| Formula | Space group | Theory | Unit-cell parameter a [Å] | Volumetric mass density [g/cm3] | Average distance from each atom to its closest neighbor [Å] | experiment |
|---|---|---|---|---|---|---|
| Ti3InN | Pm-3m | DFT (PBEsol) | 4.149 | 6.334 | 2.246 | a = 4.19 Å (perovskite), density = 6.15 g/cm³ (cubic, X-ray density) |